First-principles data

Within r²SCAN, ScCu$_4$In (F-43m) is found to have a G of 68 GPa and an E of 173 GPa.

Sc$_{31}$HfAg$_{32}$ (Im-3m) was studied in r²SCAN, where its G equals 33 GPa and its E equals 89 GPa.

Sr$_2$CdAs$_2$ (Cmc2$_1$) was studied in r2SCAN+rVV10, where its G equals 28 GPa and its E equals 69 GPa.

Ca$_2$Mg(CO$_3$)$_3$ (P31c) was studied in r2SCAN+rVV10, where its G equals 29 GPa and its E equals 80 GPa.

Within r²SCAN, Ti$_5$C$_3$As$_2$ (R-3m) is found to have a G of 91 GPa and an E of 237 GPa.

Within r2SCAN+rVV10, GdHCl$_2$ (P6$_3$/mmc) is found to have a G of 20 GPa and an E of 49 GPa.

Sr2CuSn6 (Amm2) was studied in r²SCAN, where its G equals 29 GPa and its E equals 71 GPa.

Fe$_2$NiGa (F-43m) was studied in r²SCAN, where its G equals 84 GPa and its E equals 217 GPa.

Within r²SCAN, Hf$_3$SnC$_2$ (P6$_3$/mmc) is found to have a G of 119 GPa and an E of 290 GPa.

Within r2SCAN+rVV10, Cs$_2$Cd$_2$Te$_2$S (C2/m) is found to have a G of 11 GPa and an E of 27 GPa.

CaCu$_2$O$_4$ (I4$_1$/a) was studied in r2SCAN+U, where its G equals 60 GPa and its E equals 156 GPa.

MgZrBi (P4/nmm) was studied in r²SCAN, where its G equals 23 GPa and its E equals 63 GPa.

Within r2SCAN+rVV10, Li$_2$CaSiSe$_4$ (I-42m) is found to have a G of 20 GPa and an E of 52 GPa.

In experiments on Lu2O3 (Ia-3), the Young's modulus is 200 GPa (ceramic). In experiments on Lu2O3 (Mn2O3 type, Ia-3), the shear modulus is 69.31 GPa (polycrystal, 293 K, 96% dense, resonance). Lu$_2$O$_3$ (Pnma) was studied in r²SCAN, where its G equals 68 GPa and its E equals 180 GPa.

Bi$_5$O$_2$S$_5$ (C2/m) was studied in r²SCAN, where its G equals 17 GPa and its E equals 46 GPa.

CaBiO$_3$ (P2$_1$/c) was studied in r²SCAN, where its G equals 55 GPa and its E equals 145 GPa.

Mg$_3$PdCu (Cmcm) was studied in GGA-PBEsol, where its G equals 32 GPa and its E equals 83 GPa.

SnPOF$_7$ (Pbca) was studied in r2SCAN+rVV10, where its G equals 8 GPa and its E equals 19 GPa.

Within r²SCAN, Zr5AlSb3 (P63/mcm) is found to have a G of 72 GPa and an E of 179 GPa.

Within r²SCAN, K$_2$Dy$_4$Cu$_4$Se$_9$ (C2/m) is found to have a G of 30 GPa and an E of 76 GPa.

Within r2SCAN+rVV10, Cu$_2$MgSiSe$_4$ (I-42m) is found to have a G of 26 GPa and an E of 69 GPa.

Within r²SCAN, SrIrP (P2$_1$3) is found to have a G of 35 GPa and an E of 96 GPa.

Within r2SCAN+rVV10, SrHf(BO$_3$)$_2$ (R-3) is found to have a G of 52 GPa and an E of 135 GPa.

La$_3$YO$_6$ (R-3) was studied in r2SCAN+rVV10, where its G equals 45 GPa and its E equals 121 GPa.